First-principles data

cubic dysprosium oxide, Clᵢ defect by HSE06 (remark: a lower state may be missing; the guest may have taken a host atom's site; a charge may not be stable; the host's gap may be too narrow; this method missed its lab check; 4f levels left out) => transition level above valence band (+1/0) 1.51 eV, transition level below conduction band (+1/0) 3.96 eV, transition level above valence band (0/-1) 1.51 eV, transition level below conduction band (0/-1) 3.96 eV
N dopant at the O site of amorphous In-Ga-O with cation ratio In:Ga = 1:5, O site originally coordinated by two Ga at 1.85 and 1.86 Å and one In at 2.18 Å by HSE06 (remark: a learned potential made the glass; not checked against measurements, and a related check on crystals missed; a single hole may be bound too weakly; one site in one model) => transition level below conduction band (+1/0) 0.65 eV, transition level below conduction band (0/-1) 0.60 eV, transition level above valence band (+1/0) 2.15 eV, transition level above valence band (0/-1) 2.20 eV
a-InGaZnO₄ cooled at a rate of 3 × 10¹² K/s, O atom (bonded to 3 In and 1 Ga; 3.91 Å from the defect) at an O vacancy holding one H (charge -1; as H on metal; the missing O was bonded to 3 In; nearest metals In at 1.6 Å, In at 2.1 Å, In at 2.2 Å, Ga at 2.9 Å and Ga at 3.5 Å) by LAK on r2SCAN geometries (remark: such values missed their lab check; a learned potential made the glass; metals trap two of the electrons, and in HSE06 such forms are almost never as stable as charge +1) => quadrupole coupling C_Q of ¹⁷O -1.77 MHz
wurtzite ZnO with Mg on 50% of the cation sites, (0001) film at +3% biaxial strain, one quasi-random Zn24Mg24O48 cell, uniform polarization reversal through the layered hexagonal structure by r2SCAN+rVV10 (remark: this method missed its lab check; real films switch at far lower fields) => intrinsic coercive field from the path's steepest slope (forward) 4.4 MV/cm, intrinsic coercive field from the path's steepest slope (backward) 4.4 MV/cm
amorphous gallium zinc oxide with an atomic Ga:Zn ratio of 1:5, O vacancy (charge +1; the missing O was bonded to 4 Zn; nearest metals Zn at 1.6 Å, Zn at 2.1 Å, Zn at 2.7 Å, Zn at 2.7 Å and Ga at 3.2 Å) by LAK on r2SCAN geometries (remark: not checked against measurements; a learned potential made the glass; this form is never the stable one in HSE06) => standard deviation of the whole ESR pattern from In, Ga and H hyperfine splittings 1.2 mT, standard deviation of the whole ESR pattern from In, Ga and H hyperfine splittings (without the nucleus that adds most) 0.6 mT, participation ratio of the spin (as a share of a cell of about 150 atoms) 0.060
HfO₂(1̄11) (monoclinic, clean surface), W atom (in F5W; bonded to 5 F, and to 2 O of the surface) of reacted WF6 (split into F5W (on Hf and O) and F (on Hf)), θ = 0.76 nm⁻² by PBEsol ΔSCF on r2SCAN+rVV10 geometries (remark: its lab check passed, but had no case like this; its calibration, in a metal, may not carry over; other products may be lower; less sure, as electrons probably drifted into a level that the hole pulls down; functionals disagree widely; less sure for a transition metal in a compound) => core-level W 4f7/2 binding energy (from the vacuum level of the adsorbate-free surface, calibrated to one measured line) 41.14 eV
the reaction Ni(CH2CHCH2)2* → Ni(CH2CHCH2)* + CH2CHCH2* on Al/Ni-terminated NiAl(110) by harmonic transition-state theory on RPBE//rev-vdW-DF2 => log10 of the backward rate constant in s⁻¹ (300 °C, per site at unit coverages) 6.1, log10 of the reaction probability per collision from the gas (300 °C) -9.8
dissociation of adsorbed C₂H₆ into 2 adsorbed CH₃ on Si-terminated IrSi(011) (lattice parameters b < a < c) by rev-vdW-DF2 => C-C distance in the transition state (breaking bond) 2.27 Å, magnitude of the transition state's imaginary frequency (rigid slab) 672 cm-1, net Bader charge on the adsorbate in the transition state -0.23 e, zero-point correction to the forward barrier -0.13 eV
single Pd adatom on monolayer MoS₂, prior to any reaction with the substrate by rev-vdW-DF2 (remark: the same calculation in r2SCAN+rVV10 missed its lab check) => binding energy against the free atom (positive if bound) 2.34 eV
a 5-atom In cluster on α-cristobalite SiO2(101) with 4.9 F per nm², lowest form found, unreacted with the surface by PBEsol (remark: the same calculation in r2SCAN+rVV10 missed its lab check; rests on an intact structure that is metastable against reacting with the surface) => energy to split into adsorbed clusters of 3 and 2 atoms 2.65 eV
gaseous nPrOH, name: 1-propanol by r2SCAN-D4//ωB97X-D3(BJ) => adiabatic ionization energy 9.44 eV
gaseous As(SH)2⁺, singlet, cation of: bis(sulfanyl)arsenic by ωB97X-D3(BJ) => Hirshfeld charge on the As atom 0.49 e, Hirshfeld charge on each sulfanyl ligand 0.25 e
pristine CoSi₂(111) terminated by a complete Si–Co–Si triple layer, F atom (bonded to Si of the surface; one of 3 alike) of reacted NF3 (split into N (on Co and Si) and 3 × F (on Si)), θ = 0.91 nm⁻² by PBEsol ΔSCF on r2SCAN+rVV10 geometries (remark: not checked against measurements; other products may be lower) => core-level F 1s binding-energy shift (relative to F bonded to N in gaseous NF3, after adding the adsorbate-free surface's work function) -4.72 eV
amorphous multicomponent oxide with In, Ga and Zn cations in a mole ratio of 1:3:2, O atom (bonded to 2 Ga and 1 Zn; 2.50 Å from the defect) at an O vacancy holding two H (charge 0; as two H on metals; the missing O was bonded to 2 Ga and 1 Zn; nearest metals Ga at 1.9 Å, Ga at 2.0 Å, Zn at 2.2 Å, Ga at 3.1 Å and Ga at 3.2 Å) by r2SCAN (remark: such values missed their lab check; a learned potential made the glass) => quadrupole coupling C_Q of ¹⁷O -3.37 MHz, field-gradient asymmetry η 0.81
W5 cluster adsorbed on the bare (100) surface of distorted cubic TaN, prior to any reaction with the substrate by PBEsol (remark: the same calculation in r2SCAN+rVV10 missed its lab check; rests on an intact structure that is metastable against reacting with the surface; a soft, vacancy-free slab, unlike the real crystal) => energy of the heaped or upright form less the flat-lying form -0.76 eV
ZrAu₃ (Pmmn, no. 59), with b the longer of the a and b axes by HSE06 (remark: not checked against measurements) => ballistic conductance per area (across the (001) plane) 0.386 ×10¹⁵ S/m², ballistic conductance per area (across the (100) plane) 0.461 ×10¹⁵ S/m², ballistic conductance per area (across the (010) plane) 0.691 ×10¹⁵ S/m², ballistic conductance per area (across the (110) plane) 0.534 ×10¹⁵ S/m², ballistic conductance per area (across the (101) plane) 0.457 ×10¹⁵ S/m², ballistic conductance per area (across the (011) plane) 0.547 ×10¹⁵ S/m²